First-principles data

## ScIn(BO3)2 (R-3)
DFT-r2SCAN results
enthalpy of formation: -2.78 eV atom⁻¹

## Fe3Co9Si4 (Pm-3m)
DFT-r2SCAN results
mean atomic volume: 10.8 A^3/atom